Computed values

With r2SCAN+rVV10, we obtain for the etch step (*Si)2(*SiH)SiF + HF(g) + H2O(g) → (*Si)(*SiH)SiF2 + *SiH + H2O(g) (HF breaking the Si-Si back bond, with H2O as the proton's relay) on (2×1)-reconstructed Si(100) carrying one H on every dimer atom (periodic surface cell, 1.18 nm² in area) a length of the newly formed Si-F bond in the product of 1.60 angstrom and a length of the newly formed Si-H bond in the product of 1.49 angstrom.

Calculations on the etch step (*O)3Si(OH) + HF(g) + H2O(g) → (*O)3SiF + H2O(g) + H2O(g) (HF replacing OH, with H2O as the proton's relay) on amorphous SiO2 with a surface concentration of 1.4 free –OH sites/nm² (initial d(Si-O) = 1.62, 1.64, 1.64, 1.66 Å at the reacting Si, 1.62 Å bond broken, cell area 1.45 nm²) with r2SCAN+rVV10 (remark: one patch of a glass that a learned potential made; one site of one small amorphous model; other bonds change too; the surface is metastable, as it has a lower form) yield a length of the newly formed Si–F bond in the product of 1.58 angstrom.